Computed values

[vdW-DF] monoclinic TeSe2 (#5): softest optical mode frequency at q = 0 (negative if unstable) = 90.91 cm-1
[DFT (PBEsol)] rhombohedral Na2ScInBr6 (#146): softest optical mode frequency at q = 0 (negative if unstable) = 38.87 cm-1, direction-averaged optical dielectric constant = 4.117, orientationally averaged refractive index in the long-wavelength limit = 2.029
[DFT (PBEsol)] rhombohedral Na2SrPbCl6 (#146): softest optical mode frequency at q = 0 (negative if unstable) = 60.26 cm-1, direction-averaged optical dielectric constant = 3.062, orientationally averaged refractive index in the long-wavelength limit = 1.750, refractive index difference n_e − n_o = -0.012
[r2SCAN meta-GGA] monoclinic Zn5S2SeTe2 (#8), biaxially strained by -2% in the (001) plane: softest optical mode frequency at q = 0 (negative if unstable) = 49.89 cm-1